Ge, interstitial F atom next to substitutional Sn (F_i–Sn_Ge), +1 charge state, lattice parameters fixed at experimental values
functional: r2SCAN meta-GGA
Bader charge of Ge (one atom 2.6 Å from the defect's centre): -0.09 e
Bader charge of Ge (one atom 2.8 Å from the defect's centre): 0.42 e
Bader charge of Ge (one atom 2.9 Å from the defect's centre): -0.12 e
Bader charge of Ge (one atom 3.0 Å from the defect's centre): -0.12 e
Bader charge of Ge (mean over 2 atoms 3.8 Å from the defect's centre): 0.02 e
Bader charge of Ge (mean over 2 atoms 3.9 Å from the defect's centre): 0.00 e

the aqueous cleavage of the Si-Si bond of SiF3-SiH2F (a cluster model of silicon) by HF, 3 further explicit waters, etchant at 1 mol/L, associative path
functional: ωB97M-V/C-PCM//B3LYP-D4
remark: this method missed its lab check
Gibbs energy barrier at 25 °C (largest rise from the reactants or any minimum reached first, even off the path): 111.6 kJ/mol
log10 of the Eyring rate per bond in s⁻¹ (25 °C, 1 mol/L of etchant): -6.8

amorphous 5:1:3 indium-gallium-zinc oxide, In atom (bonded to 6 O; 3.87 Å from the defect) at interstitial H (charge -1; as H on metal; nearest metals In at 2.0 Å, In at 2.0 Å, Zn at 2.6 Å, Zn at 3.0 Å and Ga at 3.2 Å)
functional: LAK on r2SCAN geometries
remark: such values missed their lab check, which had only other elements; a learned potential made the glass; usually not the lowest form at this charge
quadrupole coupling C_Q of ¹¹⁵In: 103 MHz

gallium arsenide GaAs, Ir dopant on a Ga site (Ir_Ga), total spin moment of 0 μB in the +2 charge state and 1 μB in the +1 charge state
functional: HSE06 hybrid DFT
mass-weighted displacement ΔQ between the charge states (+2/+1): 2.59 amu^½ Å
largest displacement of an atom between the charge states (+2/+1): 0.12 Å